Computed values

formula & case & theory & remark & result \\
\hline
hydroxyl-covered (0001) face of alpha-Al$_{2}$O$_{3}$ bearing 15.3 bridged OH groups per square nanometre & Si atom (in C4H13N2Si; bonded to H and 2 N, and to O of the surface) of the adsorbed product of the step O-H* + SiH(NMe2)3 → O-SiH(NMe2)2* + HNMe2, at a coverage of 0.73/nm² & HSE06 ΔSCF on r²SCAN+rVV10 geometries & its lab check passed, but had no case like this; the product may have lower forms & Si 2p3/2 core ionization energy (relative to the vacuum level of the surface with no adsorbate, calibrated using one experimental peak) 105.79 eV \\
bare CoSi2(111), ending in a Si-Co-Si trilayer & surface Si atom (bonded to 3 Co and Si, and to N of the adsorbate; level with the adsorbate-free surface's top heavy atom; one of 2 alike) beside intact adsorbed SiMe2(NMe2)2, coverage 0.91 per nm² & PBEsol ΔSCF on r²SCAN+rVV10 geometries & its lab check passed, but had no case like this & binding energy E$_{b}$ of the silicon 2p3/2 level with respect to the Fermi energy after calibration to one experimental line 99.54 eV; XPS chemical shift of Si 2p3/2 from the substrate component -0.03 eV \\
hydroxylated α-cristobalite SiO$_{2}$(101) (single silanols, 4.9 OH/nm²) & Si atom (in Cl3Si; bonded to 3 Cl, and to O of the surface) of the adsorbed product of the step O-SiMe3* + SiCl4 → O-SiCl3* + SiMe3Cl (earlier: SiMe3(NMe2) binds at O-H and loses NMe2 as HNMe2), at a coverage of 0.61/nm² & r²SCAN ΔSCF on r²SCAN+rVV10 geometries & its lab check passed, but had no case like this; the product may have lower forms & Si 2p3/2 core ionization energy (relative to the vacuum level of the surface with no adsorbate, calibrated using one experimental peak) 109.59 eV; XPS chemical shift of Si 2p3/2 from the substrate component 0.94 eV; Si 2p3/2 XPS shift due to initial-state effects, measured from the substrate's own peak 1.31 eV; Si 2p3/2 core-level shift from the substrate line (final-state part only) -0.37 eV \\
H-terminated Si$_{0.5}$Ge$_{0.5}$(100)-(2×1) (one H per dimer atom) & - & PBEsol ΔSCF on r²SCAN+rVV10 geometries & one random arrangement of the alloy & interior Si 2p3/2 BE (depth ≈ 4 Å, vs. E$_{vac}$, one-point calibration to experiment) 104.08 eV \\
dimerized Si(100) (2×1) with a monolayer of Cl, one on each dimer atom & surface Si atom (bonded to 4 Si and Cl; 2.9 Å below the adsorbate-free surface's top heavy atom) beside intact adsorbed imidazole, at a coverage of 0.85/nm² & HSE06 ΔSCF on r²SCAN+rVV10 geometries & a bond of the surface opens & Si 2p3/2 core ionization energy (relative to the vacuum level of the surface with no adsorbate, calibrated using one experimental peak) 105.42 eV; XPS chemical shift of Si 2p3/2 from the substrate component 0.35 eV \\
bare (111)-oriented copper surface & Si atom (in Cl5Si2; bonded to 2 Cl and Si, and to 3 Cu of the surface) of reacted Si2Cl6 (split into Cl5Si2 (on Cu) and Cl (on Cu)), at a coverage of 1.14/nm² & RPBE ΔSCF on r²SCAN+rVV10 geometries & its lab check passed, but had no case like this; other products may be lower & binding energy E$_{b}$ of the silicon 2p3/2 level with respect to the Fermi energy after calibration to one experimental line 100.95 eV \\
OH-terminated m-ZrO$_{2}$($\bar{1}$11) (4.5 bridging OH nm⁻²) & Si atom (in Cl3Si; bonded to 3 Cl, and to O of the surface) of the adsorbed product of the step O-H* + SiCl4 → O-SiCl3* + HCl, at a coverage of 0.75/nm² & HSE06 ΔSCF on r²SCAN+rVV10 geometries & its lab check passed, but had no case like this; the product may have lower forms & Si 2p3/2 core ionization energy (relative to the vacuum level of the surface with no adsorbate, calibrated using one experimental peak) 108.10 eV \\
pristine NiSi(010) in the Pnma setting with b as the smallest lattice parameter & surface Si atom (bonded to 4 Ni and Si, and to Al of the adsorbate; 0.2 Å above the adsorbate-free surface's top heavy atom) beside reacted AlMe2(OiPr) (split into C4H10AlO (on Ni and Si) and CH3 (on Si)), at a coverage of 0.44/nm² & r²SCAN ΔSCF on r²SCAN+rVV10 geometries & its lab check passed, but had no case like this; the thin slab distorts; the surface is metastable, as it has a lower form; other products may be lower & binding energy E$_{b}$ of the silicon 2p3/2 level with respect to the Fermi energy after calibration to one experimental line 98.70 eV; XPS chemical shift of Si 2p3/2 from the substrate component -0.87 eV; Si 2p3/2 XPS shift due to initial-state effects, measured from the substrate's own peak -0.73 eV; Si 2p3/2 core-level shift from the substrate line (final-state part only) -0.14 eV \\
bare TiN (100) substrate & Si atom (bonded to N and 3 C) of intact adsorbed trimethyl(pyrrolidino)silane, at a coverage of 0.86/nm² & RPBE ΔSCF on r²SCAN+rVV10 geometries & its lab check passed, but had no case like this; the hole is probably overscreened in this small cell & binding energy E$_{b}$ of the silicon 2p3/2 level with respect to the Fermi energy after calibration to one experimental line 102.36 eV \\
Si-face 4H-SiC(0001) with 1 ML of H in on-top sites & - & PBEsol ΔSCF on r²SCAN+rVV10 geometries & - & interior Si 2p3/2 BE (depth ≈ 4 Å, vs. E$_{vac}$, one-point calibration to experiment) 105.58 eV; interior C 1s BE (depth ≈ 4 Å, vs. E$_{vac}$, one-point calibration to experiment) 288.17 eV \\
Ir(111)-(2×2)-O (θ = 1/4, fcc sites) & Si atom (bonded to 3 Cl and Si; one of 2 alike) of intact adsorbed Si2Cl6, at a coverage of 0.98/nm² & PBEsol ΔSCF on r²SCAN+rVV10 geometries & its lab check passed, but had no case like this; at best metastable, as a reacted form is lower & binding energy E$_{b}$ of the silicon 2p3/2 level with respect to the Fermi energy after calibration to one experimental line 102.35 eV \\
β-Si$_{3}$N$_{4}$(10$\bar{1}$0) (4.5 NH$_{2}$/nm², 4.5 NH/nm²) & surface Si atom (bonded to 4 N; 3.2 Å below the surface's top heavy atom; one of 6 alike) & r²SCAN ΔSCF on r²SCAN+rVV10 geometries & its lab check passed, but had no case like this & Si 2p3/2 BE (vs. E$_{vac}$, one-point calibration to experiment) 105.54 eV \\
bare RuAl (110) substrate & Si atom (bonded to 4 I, and to Al of the surface) of intact adsorbed SiI4, at a coverage of 1.00/nm² & r²SCAN ΔSCF on r²SCAN+rVV10 geometries & its lab check passed, but had no case like this; at best metastable, as a reacted form is lower & binding energy E$_{b}$ of the silicon 2p3/2 level with respect to the Fermi energy after calibration to one experimental line 100.39 eV \\
hydroxylated monoclinic HfO$_{2}$($\bar{1}$11) surface (2.3 terminal OH/nm², 2.3 bridging OH/nm²) & Si atom (bonded to H and 3 N) of intact adsorbed SiH(NMe2)3, at a coverage of 0.76/nm² & HSE06 ΔSCF on r²SCAN+rVV10 geometries & its lab check passed, but had no case like this & Si 2p3/2 core ionization energy (relative to the vacuum level of the surface with no adsorbate, calibrated using one experimental peak) 106.60 eV \\
gaseous bis(bis(trimethylsilyl)amido)germanium (Ge(hmds)2) & Si atom (bonded to N and 3 C; one of 4 alike), isolated molecule & r²SCAN ΔSCF on r²SCAN+rVV10 geometries & - & Si 2p3/2 BE (vs. E$_{vac}$, one-point calibration to experiment) 105.72 eV; Si 2p3/2 XPS peak shift in binding energy, referenced to Si with 4 bonded H neighbours in SiH$_{4}$ vapour -1.38 eV; Si 2p3/2 XPS shift due to initial-state effects, relative to Si with 4 bonded H neighbors in SiH$_{4}$ vapor -0.39 eV; electronic relaxation part of the silicon 2p3/2 XPS shift, referenced to Si attached to 4 H in SiH$_{4}$ vapour -0.99 eV \\
gaseous bis(trimethylsilyl)selenium (Se(SiMe3)2) & Si atom (bonded to 3 C and Se; one of 2 alike), isolated molecule & r²SCAN ΔSCF on r²SCAN+rVV10 geometries & its lab check passed, but lacked some of these elements & Si 2p3/2 BE (vs. E$_{vac}$, one-point calibration to experiment) 106.04 eV; Si 2p3/2 XPS peak shift in binding energy, referenced to Si with 4 bonded H neighbours in SiH$_{4}$ vapour -1.06 eV; Si 2p3/2 XPS shift due to initial-state effects, relative to Si with 4 bonded H neighbors in SiH$_{4}$ vapor -0.03 eV; electronic relaxation part of the silicon 2p3/2 XPS shift, referenced to Si attached to 4 H in SiH$_{4}$ vapour -1.03 eV \\